(101) Al1 Pd2 Pt1 surface (I4/mcm), 11.1 Å film
functional: HSE06
calculated band gap E_g: 0.0 eV